First-principles data

OH- and NH-covered beta-phase Si3N4(0001) (6.0 and 6.0 per nm², respectively), surface N atom (bonded to 2 H and 2 Si; donating 2 H bonds to O; 1.3 Å below the adsorbate-free surface's top heavy atom) beside intact adsorbed Si2Cl6, at a coverage of 0.67/nm² by PBEsol ΔSCF on r²SCAN+rVV10 geometries (remark: its lab check passed, but had no case like this; the surface is metastable, as it has a lower form; partly dissociated, with a bond stretched by over 18%; a bond of the surface opens) -> N 1s core ionization energy (relative to the vacuum level of the surface with no adsorbate, calibrated using one experimental peak) 405.73 eV, N 1s CLS relative to the substrate component 2.81 eV
clean (-111)-oriented monoclinic ZrO2 surface, N atom (bonded to 2 C and Sn, and to Zr of the surface; one of 2 alike) of intact adsorbed Sn(NMe2)4, at a coverage of 0.75/nm² by PBEsol ΔSCF on r²SCAN+rVV10 geometries (remark: its lab check passed, but had no case like this) -> N 1s core ionization energy (relative to the vacuum level of the surface with no adsorbate, calibrated using one experimental peak) 403.15 eV